Simulation summary

According to HSE, monoclinic Sb<sub>3</sub>GaAlAs<sub>5</sub> (space group Cm) has a calculated band gap of 0.00 eV.

According to PBE0, Na2CdCl2Br2 (space group I4/mmm) has a lowest optical phonon at the zone centre (negative if imaginary) of -83.67 cm⁻¹.

At the DFT-LDA level, rhombohedral In<sub>3</sub>Al<sub>2</sub>AsSb<sub>4</sub> (space group R3m) shows a lowest optical phonon at the zone centre (negative if imaginary) of 28.64 cm⁻¹.

At the r²SCAN level, BaSrAuP (space group F-43m) shows an electron effective mass of 0.17 electron masses.

According to HSE, CaBe2PAs (space group I4mm) (on the lattice of SrBe2PAs) has a calculated band gap of 1.37 eV.

At the r²SCAN level, orthorhombic LaZn (space group Imma) shows a calculated band gap of 0.00 eV. In the lab, LaZn (B2, Pm-3m) shows a band gap of 0 eV (a metal, no gap).

According to r²SCAN, rhombohedral Na<sub>2</sub>PbSnCl<sub>6</sub> (space group R3) has a lattice constant a of 7.293 Å, a lattice constant c of 18.67 Å, a density of 3.386 g/cm³ and a mean distance to the nearest neighbour of 2.728 Å.

At the r2SCAN+SOC level, Pt2AgB (space group Cmmm) (remark: doubtful: it includes the strain energy of another functional's geometry) shows a formation energy of -0.04 eV per atom.